DFT results

Hf<sub>3</sub>Ni<sub>3</sub>Sb<sub>4</sub> (I-43d), (321) surface plane, treated as non-magnetic by r2SCAN+rVV10 (remark: perhaps lowered by a distortion) => surface energy 1.66 J/m2
kesterite ZnAg2GeS4(112) surface by r2SCAN+rVV10 => surface energy 0.69 J/m2